Calculated properties

| Compound | Symmetry | System | Theory | Result | lab value |
|---|---|---|---|---|---|
| orthorhombic Ag$_{2}$MgCa$_{6}$ | Immm, no. 71 | - | DFT (r2SCAN) | mean atomic volume 32.9 Å³ per atom | - |
| CsSrLuCl6 | P312 | - | DFT (PBE) | mean atomic volume 38.9 Å³ per atom | - |
| trigonal BaGeTeO$_{6}$ | P312, no. 149 | - | HSEsol | calculated VBM–CBM gap 5.25 eV | - |
| Rb2Sn2O3 | I213 | - | r²SCAN+rVV10 | formation energy per atom -1.62 eV per atom | - |
| tetragonal FeClF$_{2}$ | I4$_{1}$/amd, no. 141 | - | r²SCAN+U | formation energy per atom -2.08 eV per atom | - |
| rhombohedral HgPt$_{2}$Pd | R$\bar{3}$m, no. 166 | without spin polarization | DFT (r2SCAN) | mean atomic volume 16.3 Å³ per atom | - |
| VPt3 | Pm-3m | - | DFT (r2SCAN) | max. atomic moment 1.69 μB; saturation magnetisation μ_0M_s 0.27 T; absolute spin polarisation at the Fermi level 62 % | saturation moment per atom 0.0253 μB (Cu3Au type, atomically ordered); VPt3 (phase not stated): ordered moment 1 μB (for V, 1.7 K, atomically ordered) |
| hexagonal W$_{2}$NbB$_{6}$ | P6/mmm, no. 191 | - | DFT (r2SCAN) | theoretical density 10.91 g/cm3; E$_{coh}$ 6.90 eV per atom; N(E$_{F}$) 0.49 per eV per atom | - |
| cubic lithium perchlorate (LiClO$_{4}$) | F$\bar{4}$3m, no. 216 | - | DFT (r2SCAN) | ε$_{∞}$ (r2SCAN) 1.74 | - |
| orthorhombic BaSbN | Pnma, no. 62 | - | r²SCAN+rVV10 | formation energy per atom -0.59 eV per atom | - |
| LiPO2F2 | P-421m | - | rev-vdW-DF2 | exfoliation energy 8.6 meV Å⁻² | - |
| trigonal AlCaSiH | P3m1, no. 156 | - | r²SCAN+rVV10 | E$_{hull}$ (compound itself excluded from the hull) 4 meV/atom | - |